Simulation summary

orthorhombic SrBi2Ta2O9 (Cmc21, #36), C substitutional on O, on the 8b site with 1 Ta neighbours at a mean 1.89 Å by DD-RSH-CAM (remark: a lower state may be missing) → highest stable charge state 6 e, lower end of the stable charge-state range -2 e
homogeneous gas-phase protolytic reaction between MoI4 and CH3OH producing Mo(CH3O)I3 and HI by transition-state theory with Eckart tunneling on r2SCAN-D4//ωB97X-D3(BJ) (remark: the same calculation in ωB97M-V missed its lab check on rates) → log10(k∞/cm³ molecule⁻¹ s⁻¹) at 100 °C -17.7, log10(k∞/cm³ molecule⁻¹ s⁻¹) at 200 °C -16.9, log10(k∞/cm³ molecule⁻¹ s⁻¹) at 300 °C -16.3, log10(k∞/cm³ molecule⁻¹ s⁻¹) at 400 °C -15.8
12-formula-unit rutile TiO2 cell containing 3 B in place of Ti and 1 more in interstitial positions, lowest arrangement found, stress-free, space group P1, the ideal rutile cell's axes a ≤ b by r2SCAN+rVV10 (remark: not checked against measurements; the rutile cell is partly reconstructed; the rutile cell can't hold a distortion that may lower it) → lattice parameter a 4.570 angstrom, b 4.721 angstrom, unit-cell dimension c 2.849 angstrom, V/Z 30.73 Å^3, greatest deviation of any interaxial angle from 90° 0.7 degrees
adsorbate-free Ta(110), Cl atom (bonded to 3 Ta of the surface) of the adsorbed product of the step HfCl4 → HfCl3* + Cl*, coverage 0.81 per nm² by r2SCAN ΔSCF on r2SCAN+rVV10 geometries (remark: its lab check passed, but had no case like this; the product may have lower forms) → Cl 2p3/2 BE (vs. EF, one-point calibration to experiment) 199.73 eV
oxygen vacancy with added NH near the interface of monoclinic HfO2(001) on amorphous SiO2, 2.0 Å into the amorphous SiO2 from interface 1 by HSE06 (remark: one site in one model; shallow levels aren't counted; includes a wider rearrangement of the stack; a more oxidized form may be more stable) → favoured charge state with the Fermi level at the valence band edge of monoclinic HfO2 4 e, stable charge with the Fermi level at the CBM of monoclinic HfO2 0.00 e
reaction Al(C2H5)3* → Al(C2H5)2* + C2H5* on Al/Ni-terminated NiAl(110) precovered with 2.4 dmap per nm², 1.64 nm² cell, dmap: 1-dimethylamino-2-propoxide by optB88-vdW//rev-vdW-DF2 (remark: the same calculation in rev-vdW-DF2 missed its lab check on clean surfaces' barriers; the layer has a lower arrangement that the search missed; the saddle has no imaginary mode on a rigid slab; any barrier to entering the layer is left out) → transition-state level on the energy profile, with the gas-phase reactant as zero -0.08 eV
bulk InP (F-43m) in which 3.12% of the indium sites are occupied by thallium (impurity density 6.1×10²⁰ cm⁻³), periodic array of neutral dopants, at the undoped r2SCAN+rVV10 lattice, no spin-orbit coupling by HSE06 on r2SCAN geometries (remark: not checked against measurements) → change in VBM energy due to doping, with the host atom cores as reference 0.015 eV, Bloch character retained by the valence band edge 100 %, Tl contribution to the valence band maximum 1.0 %, conduction-band shift ΔEc relative to the undoped crystal, aligned at the host cores -0.044 eV, Bloch character retained by the conduction band edge 98 %, Tl character at the bottom of the conduction band 3.2 %
initially bare 4H-SiC(11-20) after adsorption of 7.5 HCl per nm², 1.07 nm² cell by r2SCAN+rVV10 (remark: this method missed its lab check on level shifts) → ΔE_vac vs. the unmodified surface (referenced to the potential deep in the slab) 0.42 eV